Computed values

BaSrMnCu2As2O2 (space group I4mm, tetragonal); r²SCAN; (ρλ)_max (worst transport axis): 122 ×10⁻¹⁶ Ω m²; spin polarization of the current: 14 %
MgMnGa (space group P21/m); r²SCAN; (ρλ)_max (worst transport axis): 43.0 ×10⁻¹⁶ Ω m²
Ca3Ir2Si4 (space group C2/m, monoclinic); r²SCAN; (ρλ)_max (worst transport axis): 38.4 ×10⁻¹⁶ Ω m²
La8ZnAl2 (space group Immm); r²SCAN; (ρλ)_max (worst transport axis): 26.3 ×10⁻¹⁶ Ω m²
AcMg2Ag (space group Cmcm); r²SCAN; (ρλ)_max (worst transport axis): 24.8 ×10⁻¹⁶ Ω m²
ScHfCS (space group P-3m1, trigonal); r²SCAN; (ρλ)_max (worst transport axis): 362 ×10⁻¹⁶ Ω m²
RhHg2 (space group P4/mmm, tetragonal); r²SCAN; (ρλ)_max (worst transport axis): 18.7 ×10⁻¹⁶ Ω m²
Ba2Sc2Sb2S (space group I4/mmm); r²SCAN+rVV10; (ρλ)_max (worst transport axis): 51.4 ×10⁻¹⁶ Ω m²; spin polarization of the current: 12 %